First-principles data

Formula, Symmetry, Method, Result
VCo3, Pm-3m, SOGGA, "near-Fermi-level density of states (DOS, window half-width ≈ 0.2 eV) 0.861 states/eV per atom; mean magnitude of the group velocity on the Fermi surface 2.779 10⁵ m/s"
Hg2PbBi5, Cm, PBEsol, "near-Fermi-level density of states (DOS, window half-width ≈ 0.2 eV) 0.488 states/eV per atom"